Computed values

## Sc2Fe2RuAl in Cmcm
r²SCAN results
shear modulus: 52 GPa
tensile modulus: 137 GPa

## Ca7Ag24BeF48 in Cm
r²SCAN results
remark: the magnetic order is undecided
largest local moment: 0.45 μ_B
magnetization: 0.04 T
ferromagnetic stabilization energy relative to the lowest competing magnetic order: -2 meV per magnetic atom

## Ta<sub>3</sub>CsTeSe<sub>2</sub>S<sub>3</sub> in Amm2
r²SCAN results
shear modulus: 18 GPa
tensile modulus: 47 GPa

## Ca3WO6 in P21/c, (10-1) surface
r²SCAN results
surface energy: 1.15 J/m2

## AlZn<sub>2</sub>AgO<sub>4</sub> in I-42m
r²SCAN results
mean atomic volume: 12.1 Å^3/atom

## Ir<sub>4</sub>Ag<sub>3</sub>O<sub>14</sub> in R-3m, neutral V<sub>O</sub> center
r²SCAN results
net moment change per monovacancy (ΔM<sub>vac</sub>): 0.00 μ_B

## Hf<sub>2</sub>B<sub>2</sub>O<sub>7</sub> in Pnma, H<sub>i</sub> center
r²SCAN results
binding energy of a single interstitial H atom: -2.96 eV
volume change on inserting one H atom: 5.0 Å³
change in total magnetization of the cell upon insertion of one H atom: 1 μ_B

## Al<sub>4</sub>Mn<sub>4</sub>Ge in P4/nmm, (001) slab
r²SCAN results
surface energy: 1.28 J/m2

## Pd5AgBe4 in P4/mmm, (001) surface
RPBE results
DFT (RPBE) adsorption energy for H*: -0.13 eV
DFT (RPBE) adsorption energy for S*: -1.11 eV
ΔE_H* − ΔE_S* (RPBE): 0.98 eV

## ordered Cd<sub>0.8</sub>Zn<sub>0.2</sub>S in R3m
r²SCAN+rVV10 results
magnetization M: 0.00 Bohr magnetons per atom

## Cu<sub>2</sub>TlO<sub>4</sub> in I4<sub>1</sub>/a, (211) slab
r²SCAN+U+rVV10 results
surface energy: 1.28 J/m2

## Cs15AgPd8I16Cl32 in Cm
HSEsol results
mean atomic volume: 32.7 Å^3/atom